DFT results

the yttrium orthosilicate (001)/bismuth(0001) interface was studied in r2SCAN+rVV10 (remark: this method failed a lab check: a work of adhesion's change between two substrates), where its interfacial cleavage energy equals 0.43 J/m^2, its work of adhesion (capped at twice the metal surface energy) equals 0.43 J/m^2 and its contact angle (CA) equals 67 degrees. Within r2SCAN+rVV10, silicon disulfide (010) covered by LaMg(100) is found to have a closest atomic contact across the interface of 2.48 angstrom and an interface dipole of -2.58 eV. Within HSE06 + spin-orbit coupling, the In0.3125Ga0.6875As0.5Sb0.5/MgS0.4375Se0.1875Te0.375 interface, coherently strained to (110)-oriented InP (remark: this method failed a lab check: barrier for electrons) is found to have a conduction band discontinuity ΔEc (positive if higher in MgS0.4375Se0.1875Te0.375) of 0.731 eV. In4Sn3O12(001) deposited on rhombohedral indium monoselenide (0001) was studied in r2SCAN+rVV10 with HSE06 band edges, where its valence band discontinuity ΔEv (positive if higher in In4Sn3O12) equals -2.11 eV and its conduction band discontinuity ΔEc (positive if higher in In4Sn3O12) equals -0.45 eV. Within r2SCAN+rVV10 with HSE06 band edges, lithium niobate (11-20) deposited on lithium peroxide (11-20) is found to have a valence band discontinuity ΔEv (positive if higher in LiNbO3) of -1.06 eV and a conduction band discontinuity ΔEc (positive if higher in LiNbO3) of -0.39 eV. crystalline copper on an amorphous hafnium oxide substrate, interfacial oxygen 2 nm⁻² was studied in r²SCAN (remark: a learned potential made the glass), where its vacuum work function of the electrode cleaved from the insulator equals 5.826 eV and its rigid work of separation equals 1.962 J/m^2. In0.4375Ga0.5625Sb/InAs on GaSb(001) was studied in HSE06 + spin-orbit coupling, where its conduction band discontinuity ΔEc (positive if higher in InAs) equals -0.782 eV, its valence band discontinuity ΔEv (positive if higher in In0.4375Ga0.5625Sb) equals 0.718 eV, its calculated band gap Eg of In0.4375Ga0.5625Sb equals 0.326 eV and its calculated band gap Eg of InAs equals 0.263 eV. zinc selenide (110) covered by aluminum phosphide (110) was studied in r2SCAN+rVV10, where its interfacial separation energy per unit area equals 1.67 J/m^2, its minimum atom–atom separation across the interface equals 2.33 angstrom and its interface dipole equals 0.10 eV. Within r2SCAN with hybrid band edges, amorphous Hf0.6Sc0.4O1.31N0.33 on GaN (remark: a learned potential made the glass) is found to have a valence band discontinuity ΔEv (positive if higher in GaN) of 0.113 eV. the gallium nitride/amorphous Be0.9Lu0.1O0.64N0.27 interface was studied in dielectric-dependent PBE0 (remark: a learned potential made the glass), where its calculated insulator bandgap Eg equals 5.736 eV. Within r2SCAN+rVV10, the yttrium fluoride (111)/rhodium(111) interface is found to have an interfacial distance of 2.00 angstrom. the 4H-SiC/amorphous Ga0.9La0.1O1.29N0.14 interface was studied in dielectric-dependent PBE0 (remark: a learned potential made the glass), where its calculated insulator bandgap Eg equals 4.497 eV. the C-on-As substitutional defect at the interface of In0.25Ga0.75As on (001)-oriented GaAs (1.56×10¹⁴ atoms/cm²) was studied in r²SCAN, where its E(As site, bulk GaAs) − E(main interface site) equals 0.10 eV, its energy with respect to the principal interfacial site when replacing As in the eighth atomic plane of GaAs equals 0.10 eV, its ΔE vs. main interface site (As site, GaAs atomic layer 4) equals 0.09 eV, its E(As site, 2nd GaAs atomic layer) − E(main interface site) equals 0.08 eV, its relative energy E_rel at the arsenic site in the 1st atomic plane of In0.25Ga0.75As (main interface site taken as zero) equals 0.00 eV and its E(As site, bulk In0.25Ga0.75As) − E(main interface site) equals -0.02 eV. Within r2SCAN+rVV10 with HSE06 band edges, Ir3Si(001) on Sr3SiO(010) (remark: this method failed a lab check: a barrier's change between two metals on one substrate) is found to have an n-type barrier height of 0.75 eV and a p-type barrier height of -0.06 eV. crystalline TaTiN2 on an amorphous alumina substrate, interfacial oxygen 4.5 nm⁻² was studied in r²SCAN (remark: a learned potential made the glass), where its vacuum work function of the electrode cleaved from the insulator equals 5.983 eV. the gallium antimonide/amorphous Si0.8Ta0.2O1.53N0.38 interface was studied in dielectric-dependent PBE0 (remark: a learned potential made the glass; this method failed its lab check), where its calculated insulator bandgap Eg equals 6.364 eV.